First-principles data

| formula | space group | case | functional | remark | result |
|---|---|---|---|---|---|
| In8Zn | - | (100)-oriented slab, roughly 10 Å in thickness, a {110} face of the cubic parent, outermost indium substituted with magnesium | r²SCAN | - | density of states within about 0.2 eV of the Fermi level 0.349 states/eV per atom |
| Li3O4Ta | #13 | point defect Mg_Li (site 3 of 3), substituted fraction x = 1/12 | GGA-PBEsol | doubtful: the moment doesn't fit the electron count, so bands are partly filled on this k-mesh | net spin moment of the cell 0.890 μB; largest spin moment on one atom 0.173 μB |
| GaIr3La2 | #166 | neutral point defect v_Ga, calculated in a cell of 24 atoms | r²SCAN | - | density of states within about 0.4 eV of the Fermi level 0.531 states/eV per atom |
| Al4As2CdPSbSe | #6 | - | PET-OMAD-S (machine-learned potential) | - | energy of formation -0.40 eV per atom |